HISS gives Si_Ga near the interface of the Si₃N₄-capped polar faces of GaN (interface 1 (Si₃N₄ on Ga-polar GaN(0001)), 3.3 Å into the GaN) (remark: one site in one model; the same calculation in HSE06 missed its lab check) a defect transition level (+1/0) above E_V of GaN of 3.86 eV and a defect transition level (0/-1) above E_V of GaN of 4.05 eV. LAK on r²SCAN geometries gives an In atom (bonded to 5 O; to 6 O without the defect; 2.47 Å from the defect) at an O vacancy holding one H (charge +1; as H on metal; the missing O was bonded to 3 In and 1 Ga; nearest metals In at 2.1 Å, Ga at 2.2 Å, In at 2.2 Å, In at 2.5 Å and In at 3.4 Å) in amorphous In-Ga oxide (In:Ga = 3:1) (remark: such values missed their lab check, which had only other elements; a learned potential made the glass) a ¹¹⁵In nuclear quadrupole coupling constant (C_Q) of -248 MHz. r²SCAN+rVV10 with PBEsol's Born charges and ε∞ gives perovskite SrZrO3 with 1 Sc for Zr and 1 F for O in 8 formula units (lowest arrangement found, stress-free, space group P1, pseudocubic axes a ≤ b ≤ c, single domain at 0 K and fixed strain) (remark: this method missed its lab check; the cell is polar, so this may be a frozen ferroelectric's response) a mean static dielectric constant ε_0 of 30.6, a static relative permittivity along the a axis of 29.8, a zero-frequency dielectric constant for E ∥ b of 29.7 and a static relative permittivity along the c axis of 32.3. harmonic transition-state theory on r²SCAN+rVV10//rev-vdW-DF2 gives the surface reaction SiH₄* → SiH₃* + H* over NiSi(111) (Ni/Si termination) at a Me-amd coverage of 1.9 per nm² (1.54 nm² cell, Me-amd: N,N'-dimethylacetamidinate) (remark: the same calculation in rev-vdW-DF2 missed its lab check on clean surfaces' barriers; an adsorbed state may be short-lived; the search may have missed a lower arrangement of the layer) a 200 °C forward rate constant, log10(k/s⁻¹) of 9.5, a 300 °C forward rate constant, log10(k/s⁻¹) of 9.7 and a 400 °C forward rate constant, log10(k/s⁻¹) of 9.8. HSE06 predicts that the carbon–scandium complex (C_{O}–Sc_{Hf}) in ferroelectric orthorhombic hafnium oxide (charge 0, spin 1/2, on the O site with 3 Hf at a mean 2.10 Å, about C1 symmetry, nucleus: Hf with 6 O at 2.09 to 2.36 Å and 1 C at 2.21 Å, 2.21 Å from the atom with the most spin) (remark: this charge is never the stable one; the electron may be partly the host's own; the isotropic part lacks core polarization) has a ¹⁷⁷Hf isotropic hyperfine parameter a_iso of 34.5 MHz and a dipolar ¹⁷⁷Hf hyperfine coupling constant T (A∥ = a_iso + 2T) of 7.22 MHz. r²SCAN predicts that the nitrogen–silicon complex (N_{P}–Si_{Ga}) in 3C-gallium phosphide (charge 0, C3v symmetry, atom: the defect's Si, with 1 N and 3 P as neighbours) has a largest eigenvalue of the on-site force-constant matrix (all other atoms held fixed) of 15.2 eV/Å², a middle eigenvalue of the on-site force-constant matrix with all other atoms held fixed of 11.7 eV/Å² and a smallest eigenvalue of the on-site force-constant matrix with all other atoms held fixed of 11.7 eV/Å². r²SCAN gives a vanadium substitutional on lanthanum in hexagonal lanthanum oxide (spin magnetic moments of 1 and 2 μB in charge states +1 and 0, respectively) (remark: this method missed its lab check) an E(1+/0) - E_VBM of 2.57 eV and an E_CBM - E(1+/0) of 1.65 eV. ωB97X-D3(BJ) gives the saddle point of the gas-phase ZrF₄ + CH₃CH(CH₃)OH → Zr(CH₃CH(CH₃)O)F₃ + HF protolysis step (on the singlet surface) a magnitude of the imaginary wavenumber of 242 cm⁻¹ and a Σq_Hirshfeld (atoms of reactant 1) of -0.09 e.